DFT results

Task: estimate the RPBE result for CO adsorbed at the bare WC(0001) surface terminated by W atoms (molecular adsorbate, areal density 1.14 nm⁻²).
Answer: closest bonding distance of adsorbate C to surface W 1.99 Å